Calculated properties

We ran r²SCAN on orthorhombic Mg1 N4 Ti3 (space group Cmmm) and found that its C44 is 204 GPa, its C55 is 194 GPa and its C66 is 200 GPa. When TiAgZn (space group P4/nmm) is calculated with r²SCAN, the ε″ (interband, 3 eV) is 13 and the ε″ (interband, 5 eV) is 6.2.